Q: What does MACE-MPA-0 (machine-learned potential) give for Cr1 Mn1 Te2 [P-3m1, trigonal] (remark: doubtful: it relaxed to a cell whose proportions differ from the given one's by over 8%)?
A: The energy relative to the Pmma phase is -2.78 meV atom⁻¹.